the Bethe-Salpeter equation (on r2SCAN's bands) run on Pb3P4O13 (P-1, No. 2) finished: total oscillator strength density of the lowest-lying bright exciton = 0.58 per nm³, exciton singlet–triplet splitting = 372.4 meV, oscillator strength of the first bright exciton along its strongest polarization direction = 1.7 per nm³, lowest singlet exciton binding energy from the Bethe–Salpeter equation = 0.672 eV, splitting between the lowest singlet and the lowest bright exciton = 62 meV, E(first non-dark singlet) − E(S_1) = 62 meV
the Bethe-Salpeter equation (on r2SCAN's bands) run on CsCoTi2O6 (C2/m, No. 12) finished: total oscillator strength density of the lowest-lying bright exciton = 0.19 per nm³, exciton singlet–triplet splitting = 699.2 meV, oscillator strength of the first bright exciton along its strongest polarization direction = 0.6 per nm³, lowest singlet exciton binding energy from the Bethe–Salpeter equation = 1.742 eV, splitting between the lowest singlet and the lowest bright exciton = 1098 meV, E(first non-dark singlet) − E(S_1) = 0.000 meV
the Bethe-Salpeter equation (on r2SCAN's bands) run on CsAs4O6Cl (P6/mmm, No. 191) finished: total oscillator strength density of the lowest-lying bright exciton = 5.88 per nm³, exciton singlet–triplet splitting = 656.8 meV, oscillator strength of the first bright exciton along its strongest polarization direction = 8.8 per nm³, lowest singlet exciton binding energy from the Bethe–Salpeter equation = 0.828 eV, splitting between the lowest singlet and the lowest bright exciton = 0.000 meV, E(first non-dark singlet) − E(S_1) = 0.000 meV
the Bethe-Salpeter equation (on r2SCAN's bands) run on AgNO3 (R3m, No. 160) finished: total oscillator strength density of the lowest-lying bright exciton = 0.14 per nm³, exciton singlet–triplet splitting = 326.0 meV, lowest singlet exciton binding energy from the Bethe–Salpeter equation = 2.042 eV, splitting between the lowest singlet and the lowest bright exciton = 968 meV
the Bethe-Salpeter equation (on r2SCAN's bands) run on Ba2PbB6O12 (R-3c, No. 167) finished: total oscillator strength density of the lowest-lying bright exciton = 2.31 per nm³, exciton singlet–triplet splitting = 679.0 meV, oscillator strength of the first bright exciton along its strongest polarization direction = 3.5 per nm³, lowest singlet exciton binding energy from the Bethe–Salpeter equation = 1.119 eV, splitting between the lowest singlet and the lowest bright exciton = 0.000 meV, E(first non-dark singlet) − E(S_1) = 0.000 meV
the Bethe-Salpeter equation (on r2SCAN's bands) run on Na2(OH)Br (P2_1/m, No. 11) finished: total oscillator strength density of the lowest-lying bright exciton = 1.93 per nm³, oscillator strength of the first bright exciton along its strongest polarization direction = 5.8 per nm³, lowest singlet exciton binding energy from the Bethe–Salpeter equation = 0.756 eV, splitting between the lowest singlet and the lowest bright exciton = 0.000 meV
the Bethe-Salpeter equation (on r2SCAN's bands) run on β-SeO2 (Pmc2_1, No. 26) finished: total oscillator strength density of the lowest-lying bright exciton = 3.61 per nm³, exciton singlet–triplet splitting = 481.8 meV, lowest singlet exciton binding energy from the Bethe–Salpeter equation = 1.246 eV, splitting between the lowest singlet and the lowest bright exciton = 0.000 meV
the Bethe-Salpeter equation (on r2SCAN's bands) run on Ba2InO3Cl (P4/nmm, No. 129) finished: total oscillator strength density of the lowest-lying bright exciton = 1.17 per nm³, exciton singlet–triplet splitting = 57.9 meV, oscillator strength of the first bright exciton along its strongest polarization direction = 1.8 per nm³, lowest singlet exciton binding energy from the Bethe–Salpeter equation = 0.392 eV, splitting between the lowest singlet and the lowest bright exciton = 17 meV, E(first non-dark singlet) − E(S_1) = 17 meV